First-principles data

When ZnSnF6 (P312, no. 149) is calculated with HSE06 hybrid DFT, the electron effective mass is 0.50 electron masses.

When Ga5AlAs2Sb4 (P3m1) is calculated with HSE06 hybrid DFT (remark: doubtful: the gap is so narrow that the bands may be inverted), the electron effective mass is 0.04 electron masses.